PBEsol run on ZrMoO5 in Pm, -2% biaxial strain in the (010) plane finished: hole effective mass (harmonic mean over directions) = 1.895 m_0, strain energy = 12.79 meV per atom, average in-plane stress (tensile positive) = -7.512 GPa
PBEsol run on InGa2AlO6 in R3 (remark: doubtful) finished: hole effective mass (harmonic mean over directions) = 1.504 m_0
PBEsol run on Ge5Si in Imm2, +0.75% biaxial strain in the (001) plane (remark: doubtful: the gap is so narrow that the bands may be inverted) finished: hole effective mass (harmonic mean over directions) = 0.050 m_0
LDA run on CsInO2 in P63/mmc, at 4 GPa finished: hole effective mass (harmonic mean over directions) = 0.893 m_0
PBEsol run on In2AlPAs2 in Imm2 finished: hole effective mass (harmonic mean over directions) = 0.113 m_0
PBE run on Zn6S5Te in Cm, -1% uniaxial strain along [100] finished: hole effective mass (harmonic mean over directions) = 0.319 m_0, strain energy = 0.783 meV per atom, uniaxial stress (+ tensile, − compressive) = -0.823 GPa
r2SCAN run on GeHf5N8 in I-4 finished: hole effective mass (harmonic mean over directions) = 3.111 m_0
PBEsol run on LuGa2AlO6 in R3 finished: hole effective mass (harmonic mean over directions) = 2.286 m_0
PBE run on TaO2F in P42/mmc (remark: doubtful) finished: hole effective mass (harmonic mean over directions) = 2.165 m_0
PBE run on La3AlO6 in R-3 (remark: doubtful) finished: hole effective mass (harmonic mean over directions) = 2.453 m_0
PBE+D3(BJ) run on CdI2-type MgI2, -1% biaxial strain in the (0001) plane finished: hole effective mass (harmonic mean over directions) = 0.666 m_0, strain energy = 1.323 meV per atom, average in-plane stress (tensile positive) = -0.625 GPa
LDA run on Mg2P2O7 in C2/m, on the lattice of Mg2As2O7 (remark: doubtful) finished: hole effective mass (harmonic mean over directions) = 2.497 m_0
r2SCAN run on Al2BiSe4 in P4/nnc finished: hole effective mass (harmonic mean over directions) = 1.868 m_0
vdW-DF2 run on Sr2BiTaO6 in Pmm2 (remark: doubtful) finished: hole effective mass (harmonic mean over directions) = 1.122 m_0
PBE run on SrAl2SnO6 in R32 (remark: doubtful) finished: hole effective mass (harmonic mean over directions) = 2.264 m_0
PBEsol run on LaAgTi2O6 in P4/mmm, +3.6% biaxial strain in the (001) plane (remark: doubtful) finished: hole effective mass (harmonic mean over directions) = 1.926 m_0
PBEsol run on BaCaZr2O6 in Pmm2 (remark: doubtful) finished: hole effective mass (harmonic mean over directions) = 1.661 m_0
PBE run on GeSiO4 in P-3m1, at 2 GPa (remark: doubtful) finished: hole effective mass (harmonic mean over directions) = 1.931 m_0
r2SCAN run on HfGe2Si3N8 in Pm, +0.8% biaxial strain in the (100) plane (remark: doubtful) finished: hole effective mass (harmonic mean over directions) = 1.493 m_0
r2SCAN run on AgTlS in Pnma finished: hole effective mass (harmonic mean over directions) = 0.762 m_0, Hill-averaged shear modulus GH = 10.82 GPa, Hill-averaged Young's modulus = 29.33 GPa, Poisson's ratio νH in the Hill approximation = 0.355, vL (polycrystal) = 2.480 km/s
LDA run on AlB3N4 in P-6m2, at 4 GPa finished: hole effective mass (harmonic mean over directions) = 1.228 m_0
PBE run on Ge3Si5 in Amm2, +2% biaxial strain in the (100) plane, other dimensions held (remark: doubtful: the gap is so narrow that the bands may be inverted) finished: hole effective mass (harmonic mean over directions) = 0.132 m_0
LDA run on Na3HI2 in P4/mmm finished: hole effective mass (harmonic mean over directions) = 1.265 m_0
PBE run on monoclinic ZrO2, +3% biaxial strain in the (001) plane finished: hole effective mass (harmonic mean over directions) = 2.381 m_0, strain energy = 22.47 meV per atom, average in-plane stress (tensile positive) = 9.816 GPa
r2SCAN run on CsCdBr3 in P63/mmc, +1% uniaxial strain along [0001] (remark: doubtful) finished: hole effective mass (harmonic mean over directions) = 0.963 m_0
GFN1-xTB (tight binding) run on GeSi2N4 in Pm finished: hole effective mass (harmonic mean over directions) = 1.984 m_0
r2SCAN run on Pb2HfTiO6 in Fm-3m, +2% biaxial strain in the (001) plane, other dimensions held finished: hole effective mass (harmonic mean over directions) = 0.478 m_0, average in-plane stress (tensile positive) = 7.942 GPa
PBEsol run on Cd3ZnTe2Se2 in Cmm2, +1.5% uniaxial strain along [010] finished: hole effective mass (harmonic mean over directions) = 0.148 m_0
PBEsol run on 8H-ZnS, +1.2% biaxial strain in the (0001) plane finished: hole effective mass (harmonic mean over directions) = 0.362 m_0, strain energy = 2.421 meV per atom, average in-plane stress (tensile positive) = 1.833 GPa [experimental value: unstrained ZnS (phase not stated): hole mass 0.57 m_e (average weighted mass)]
PBEsol run on MgZnO2 in P-3m1, +1.2% uniaxial strain along [11-20] finished: hole effective mass (harmonic mean over directions) = 1.247 m_0, strain energy = 1.009 meV per atom, uniaxial stress (+ tensile, − compressive) = 2.837 GPa
r2SCAN+D3(BJ) run on In5Ga3Se5S3 in Pm finished: hole effective mass (harmonic mean over directions) = 0.311 m_0
PBE+D3(BJ) run on MgSnO2 in Amm2 finished: hole effective mass (harmonic mean over directions) = 0.619 m_0